{"compound": "amorphous In-Ga oxide (In:Ga = 1:5)", "system": "O atom (bonded to 3 Ga; 3.32 Å from the defect) at interstitial H (charge +1; as a hydroxyl; nearest metals Ga at 2.4 Å, Ga at 2.5 Å, Ga at 2.6 Å, Ga at 2.8 Å and Ga at 3.1 Å)", "method": "LAK on r2SCAN geometries", "remark": "such values missed their lab check; a learned potential made the glass; includes a lasting rearrangement of the glass", "¹⁷O NMR quadrupolar coupling parameter C_Q [MHz]": 6.04}
{"compound": "bare tetragonal W2N(001), of the β-Mo2N type", "system": "etch step *W + *NH2 + HF(g) → *W-F + NH3(g) (HF turning NH2 into NH3; once the site has reacted with 2 HF), 1.46 nm^2 surface supercell", "method": "RPBE//r2SCAN+rVV10", "remark": "not checked against measurements; its electronic state is in doubt; the surface is metastable, as it has a lower form", "activation barrier relative to the adsorbed state [eV]": 0.59, "saddle-point energy relative to the separated reactants [eV]": 0.34, "reverse activation barrier relative to the adsorbed products [eV]": 1.39}
{"compound": "4H-CSi", "system": "complex of a Sc atom occupying a Si lattice site and a vanadium atom occupying a Si lattice site, 4H polytype, charge -1, spin 1/2, on the quasi-cubic site of Si and the quasi-cubic site of Si, about C1 symmetry, nucleus: Si with 4 C at 1.82 to 1.89 Å, 3.14 Å from the atom with the most spin", "method": "HSE", "spin density integrated over the atom's Voronoi cell [electrons]": 0.009, "spin-up minus spin-down s occupation in the atom's PAW sphere [electrons]": 0.003, "net p-electron spin within the atom's projector augmented-wave sphere [electrons]": 0.006, "d-orbital spin population in the atom's PAW sphere [electrons]": -0.001}
{"compound": "InGaZnO4", "space_group": "P2/m", "system": "Li on Zn's site next to Mg on Zn's site, Ga and Zn ordered in rows, charge 0, spin 1/2, about C1 symmetry, nucleus: Ga with 5 O at 1.87 to 2.11 Å, 1.91 Å from the atom with the most spin", "method": "DD-PBE0 on HSE06 geometries", "remark": "the isotropic part lacks core polarization", "gallium-69 contact hyperfine constant [MHz]": -81.3, "dipolar hyperfine coupling T(⁶⁹Ga) (A∥ = A_iso + 2T) [MHz]": -1.09}
{"compound": "interstitial H in amorphous In-Ga-Zn oxide (In:Ga:Zn = 4:1:1)", "system": "174-atom sample no. 7", "method": "r²SCAN", "remark": "a learned potential made the glass; the activation energy is too high, to judge by measurements; corrected for the glass's own relaxation", "effective long-range hopping barrier with the deepest site as energy zero, charge +1 [eV]": 0.95}
{"compound": "H interstitial close to the Ge(001)/HfO2 interface", "system": "0.2 Å into the amorphous HfO2 from interface 1, the upper (001) face of Ge against HfO2, bonded to 1 O at charge +1, bonded to 1 O at charge -1", "method": "TASK", "remark": "one site in one model; shallow levels aren't counted; includes a wider rearrangement of the stack; the H stays a proton, with its electrons on the stack's own atoms", "equilibrium charge state at EF = E_VBM of Ge [e]": 1, "stable charge state at the Ge CBM [e]": -1}
{"compound": "a-GaZnO (Ga:Zn = 2:1)", "system": "Ga atom (bonded to 4 O; 3.23 Å from the defect) at interstitial H (charge +1; as a hydroxyl; nearest metals Ga at 2.5 Å, Zn at 2.6 Å, Ga at 3.2 Å, Zn at 3.3 Å and Ga at 3.3 Å)", "method": "r²SCAN", "remark": "not checked against measurements; a learned potential made the glass; includes a lasting rearrangement of the glass; without the cell's charged background, about 0.2 eV higher per unit of positive charge; with the core hole its sign may differ", "initial-state gallium 1s core-electron binding energy minus its mean value in the film without defects [eV]": -0.34, "ΔEB(Ga 1s, initial state) with respect to the same site in the defect-free cell [eV]": 0.16}
{"compound": "bare W(110)", "system": "reaction F* + SiMe3* → SiMe3F (ligand's removal by a reducing agent's fragment; following SiMe3F → SiMe3* + F*; the grafted Si is bonded to three W of the surface), 1.13 nm² cell", "method": "RPBE//r2SCAN+rVV10", "remark": "not checked against measurements", "barrier height [eV]": 0.79}
{"compound": "Ge(001)-(2×1) with all other surface sites capped by H", "system": "reaction H* + Br* → HBr(g) (recombinative desorption) at neighbouring atoms of two dimers in one row (Ge-H and Sn-Br), periodic surface cell, 2.56 nm²", "method": "RPBE//r2SCAN+rVV10", "remark": "not checked against measurements", "overall reaction energy, products separated [eV]": 1.64, "energy change of reaction up to the adsorbed products [eV]": 1.94, "product desorption energy [eV]": -0.30}
{"compound": "Cu", "space_group": "Fm-3m, #225", "system": "(100) cleavage through a layer of substitutional Cd on Cu sites, 1 Cd per 4 primitive in-plane unit cells (planar density 3.92 × 10¹⁴ cm⁻²), electrically neutral cell, fracture plane between layers initially 1.79 Å apart", "method": "PBEsol on rescaled r2SCAN geometries", "remark": "not checked against measurements", "change in the work of rigid separation from the pure host value, per cadmium atom [eV]": -0.72, "σ_max of the rigid traction–separation curve (estimated at the r²SCAN peak position) [GPa]": 21.8, "relative change in maximum cleavage stress with respect to the pristine crystal, estimated at the separation where the r²SCAN traction peaks [%]": -12.6}
{"compound": "a-InGaO (In:Ga = 1:1)", "system": "O atom (bonded to 3 In and 1 Ga; 3.51 Å from the defect) at an O vacancy with one H 3.2 Å away (charge -1; as H on metal; the missing O was bonded to 3 In and 1 Ga; the metals nearest to the vacant site are Ga at 1.7 Å, In at 1.8 Å, In at 2.5 Å, Ga at 3.6 Å and Ga at 3.7 Å)", "method": "HSE06 on r2SCAN geometries", "remark": "such values missed their lab check; a learned potential made the glass; metals trap two of the electrons, and in HSE06 such forms are almost never as stable as charge +1; the sign means little, as η is near 1", "¹⁷O NMR quadrupolar coupling parameter C_Q [MHz]": 1.70}
{"compound": "AlN", "system": "complex of a C atom occupying a N lattice site and a Zr atom occupying an Al lattice site, charge -1, spin 1/2, about Cs symmetry, nucleus: Zr with 4 N at 2.09 to 2.78 Å and 1 C at 2.14 Å, part of the defect and with the most spin", "method": "r2SCAN on HSE06 geometries", "remark": "hardly checked against measurements for such a metal; the orbital term is left out, and may be large; the isotropic part lacks core polarization; in a test radical the isotropic part was over 25% off the all-electron value", "axial hyperfine parameter b of ⁹¹Zr (defined by A∥ = a + 2b) [MHz]": -11.2}